Calculated properties

CuPt-ordered Ga₂PAs; PET-OMAD-S (machine-learned potential); ΔE vs. P4̄m2 order 1.595 meV/atom